| formula | space group | case | functional | V/N [Å3/atom] |
|---|---|---|---|---|
| Au2CuSn4 | C2/m, no. 12 | external pressure of 1 GPa | DFT (PBEsol) | 21.8 |